DFT results

Calculations on an O vacancy holding two H in amorphous In-Ga-Zn oxide (In:Ga:Zn = 10:1:1) (mean over sites) with HISS + transition-state theory with r²SCAN prefactors (remark: a learned potential made the glass; not checked against measurements; in r2SCAN it would probably ionise first at some sites; a larger cell would probably lower r2SCAN's barrier at most sites) yield a log10 rate constant (s⁻¹) for the lowest-barrier conversion of two metal-bound H into one metal-bound H and a hydroxyl, q = 0, T = 100 °C of -7.6, a log10 rate constant (s⁻¹) for the lowest-barrier conversion of two metal-bound H into one metal-bound H and a hydroxyl, q = 0, T = 250 °C of -1.6 and a log10 rate constant (s⁻¹) for the lowest-barrier conversion of two metal-bound H into one metal-bound H and a hydroxyl, q = 0, T = 400 °C of 1.7.